crystal; symmetry; theory; result
YNi4Al; Cmmm; r2SCAN; "average net Bader charge per Y atom 1.71 e; average net Bader charge per Ni atom -0.86 e; average net Bader charge per Al atom 1.72 e"
TiVMoRh; P4mm; r2SCAN; "average net Bader charge per Ti atom 1.29 e; average net Bader charge per V atom 0.85 e; average net Bader charge per Mo atom -0.80 e; average net Bader charge per Rh atom -1.34 e"
Pr2ThS5; Pnma; r2SCAN; "average net Bader charge per Pr atom 1.99 e; average net Bader charge per Th atom 2.37 e; average net Bader charge per S atom -1.27 e"
CaPd2AsP; I4mm; r2SCAN; "average net Bader charge per Ca atom 1.44 e; average net Bader charge per Pd atom -0.28 e; average net Bader charge per As atom -0.43 e; average net Bader charge per P atom -0.44 e"